Within SG4, Pt6AgSb (No. 225) is found to have a K_0 of 238 GPa.
Within PBEsol, HfNi6Al (No. 187) is found to have a K_0 of 200 GPa.